Computed values

anticotunnite Mg2Ge was studied in DFT-r2SCAN, where its cell length a equals 7.044 angstrom, its cell length b equals 4.205 angstrom, its c-axis length equals 8.032 angstrom, its mass per unit volume equals 3.385 g/cm3, its mean NN distance equals 2.697 angstrom and its d_min(Ge–first shell) equals 2.644 angstrom. In the lab, Mg2Ge (Fm-3m) shows a density of 3.09 g/cm³ (298 K).
ScAgIn2 [P4/mmm] (P4/mmm order with 33% unlike pairs) was studied in MACE-MPA-0 (machine-learned potential), where its average volume per atom equals 21.5 Å³ per atom.
Ta4ReS10 [Cm, No. 8] was studied in DFT-HSE06 (remark: doubtful: it includes the strain energy of another functional's geometry), where its ΔEf equals -1.10 eV/atom.
NaBaZnSb [F-43m, No. 216] was studied in DFT (LDA), where its calculated VBM–CBM gap equals 0.60 eV.
NbV3Se6Te2 [P3m1, No. 156] was studied in optPBE-vdW, where its ΔEf equals -0.64 eV/atom.
NbCo4Ag5 [P4/mmm, No. 123] was studied in DFT (LDA), where its N(E) within ~0.2 eV of EF equals 1.277 states/eV per atom, its spin polarisation in the vicinity of the Fermi level equals -67.85 % and its highest spin moment of any atom equals 1.684 μ_B.
Within DFT-HSE06, In4GaAsSb4 [Imm2, No. 44] is found to have a calculated minimum vertical band gap of 0.180 eV.
PbTaNO2 [P4mm, No. 99] was studied in TASK (remark: doubtful), where its average electron effective mass equals 0.58 m0.
GeTiO3 [P4mm, No. 99] was studied in DFT-PBEsol, where its optical transition energy (median) equals 6.001 eV.
Within PET-OMat-S (machine-learned potential), Ca2NiPdO6 [R3, No. 146] is found to have a K0 of 103 GPa.
Within MACE-MPA-0 (machine-learned potential), HAlSeO5 [C2/c, No. 15] is found to have a K0 of 63 GPa.
Within PET-OMat-S (machine-learned potential), ordered Rb0.5Na2.5As [Immm, No. 71] (+1% biaxial strain in the (010) plane) is found to have a ΔE vs. the undeformed cell of 0.612 meV/atom and a mean in-plane stress (negative in compression) of 0.295 GPa.
Within MACE-MPA-0 (machine-learned potential), Sr8RuPtO12 [R-3] is found to have a K0 of 92 GPa.
Within DFT-PBEsol, Hf2Se3 [R-3] is found to have a N(E) within ~0.2 eV of EF of 0.379 states/eV per atom.
Cr3Ge [Fm-3m, No. 225] was studied in DFT (LDA) (remark: doubtful), where its average volume per atom equals 11.4 Å³ per atom.
Within DFT-PBEsol, normal spinel Mg2SnO4 is found to have a wavenumber of the lowest-lying optical phonon at the Brillouin zone centre (negative if imaginary) of 145.5 cm^-1, a mean clamped-ion dielectric constant of 3.863, a polarization-averaged long-wavelength refractive index of 1.965 and a birefringence Δn (ne − no) of 0.000.
Within DFT-PBEsol, BaLaZnNbO6 [P1, No. 1] (-3% uniaxial strain along [001]) is found to have a ΔE vs. the undeformed cell of 6.703 meV/atom and a uniaxial stress (tension positive) of -5.367 GPa.
Within vdW-DF-cx, MnAuZn6 [P4/mmm, No. 123] (no spin) is found to have a N(E) within ~0.4 eV of EF of 0.716 states/eV per atom.
Ga4B2As5Sb [P3m1, No. 156] was studied in BEEF-vdW, where its stiffness matrix element C44 equals 35.18 GPa, its Poisson's ratio (Voigt–Reuss–Hill average) equals 0.238, its empirical Vickers hardness estimate equals 6.217 GPa, its polycrystalline longitudinal sound velocity equals 4.853 km s⁻¹, its polycrystalline transverse sound velocity equals 2.845 km s⁻¹ and its Debye temperature from elastic constants equals 336.8 K.
C3Br6 [P-1, No. 2] was studied in SOGGA (remark: doubtful), where its orientationally averaged effective hole mass (harmonic average) equals 2.298 m0.
Within r2SCAN+rVV10, Ca4SiGeO8 [Cmmm, No. 65] is found to have a calculated VBM–CBM gap of 4.78 eV.
PdCdIn4 [P4/mmm, No. 123] was studied in DFT-r2SCAN, where its K0 equals 57 GPa.
Within HISS, C14 TiCr2 [P63/mmc, No. 194] is found to have a N(E) within ~0.4 eV of EF of 0.409 states/eV per atom.
Within DFT-HSE06, Ga3AlNP3 [Amm2, No. 38] is found to have a calculated minimum vertical band gap of 0.246 eV.